[DFT-LDA] In2K3I5 (space group C2/m, No. 12): formation enthalpy = -1.4 eV atom⁻¹
[r2SCAN meta-GGA] CrWN2 (space group Pmm2): formation enthalpy = -0.3 eV atom⁻¹
[DFT (PBEsol)] CaAs2 (space group C2/m): formation enthalpy = -0.7 eV atom⁻¹
[MACE-MPA-0 (machine-learned potential)] TaMoSi4C6 (space group P3m1): formation enthalpy = 0.0 eV atom⁻¹
[r2SCAN+rVV10] ordered Cd0.6Hg0.4S0.2Te0.8 (space group R3m, No. 160): formation enthalpy = -0.4 eV atom⁻¹
[HSE06 hybrid DFT] RbNa2Sc3Se6 (space group Cm): formation enthalpy = -1.8 eV atom⁻¹
[r2SCAN meta-GGA] ordered ZnS0.2Se0.6Te0.2 (space group R3m, No. 160): formation enthalpy = -0.5 eV atom⁻¹
[DFT (PBEsol)] Ga2In4N3As3 (space group P3m1, No. 156): formation enthalpy = 0.0 eV atom⁻¹
[PET-MAD-S 1.6 (machine-learned potential)] SnMoW6 (space group Pm-3, No. 200): formation enthalpy = 0.3 eV atom⁻¹
[PET-MAD-S 1.6 (machine-learned potential)] ordered Ta0.5Nb0.5As0.5P0.5 (space group Cm, No. 8): formation enthalpy = -0.9 eV atom⁻¹
[DFT (PBEsol)] Ga2AlPd2Y (space group P-3m1, No. 164): formation enthalpy = -0.8 eV atom⁻¹
[SCAN] PbSrNa2I6 (space group R3, No. 146) (remark: doubtful: it includes the strain energy of another functional's geometry): formation enthalpy = -1.5 eV atom⁻¹
[SCAN+rVV10] ordered In0.25Al0.75Sb0.75As0.25 (space group R3m, No. 160): formation enthalpy = -0.2 eV atom⁻¹
[r2SCAN meta-GGA] Zn2MgSrSi2 (space group P-3m1, No. 164): formation enthalpy = -0.3 eV atom⁻¹
[SCAN] Al3P2As (space group P-4m2, No. 115) (remark: doubtful: it includes the strain energy of another functional's geometry): formation enthalpy = -0.7 eV atom⁻¹
[DFT (PBEsol)] La3RuZn2 (space group P4/mmm): formation enthalpy = -0.2 eV atom⁻¹
[MACE-MPA-0 (machine-learned potential)] LuSb2O4Cl (space group P4/mmm, No. 123): formation enthalpy = -2.2 eV atom⁻¹
[SevenNet-0 (machine-learned potential)] Bi2LaNaO6 (space group R3, No. 146): formation enthalpy = -1.8 eV atom⁻¹
[HSE06 hybrid DFT] Al4N2PAs (space group Pmm2, No. 25) (remark: doubtful: it includes the strain energy of another functional's geometry): formation enthalpy = -0.7 eV atom⁻¹
[r2SCAN meta-GGA] MgCa2N6C6O6 (space group R-3, No. 148): formation enthalpy = -1.3 eV atom⁻¹
[PET-MAD-S 1.6 (machine-learned potential)] Ca6SeSTe4 (space group C2/m): formation enthalpy = -2.1 eV atom⁻¹
[DFT (PBEsol)] Ti3MoCN (space group Amm2, No. 38): formation enthalpy = -0.9 eV atom⁻¹
[TM] InSc2YN4 (space group Pmmm, No. 47): formation enthalpy = -1.4 eV atom⁻¹
[r2SCAN meta-GGA] ordered In0.75Ga0.25Sb (space group Pm, No. 6): formation enthalpy = -0.2 eV atom⁻¹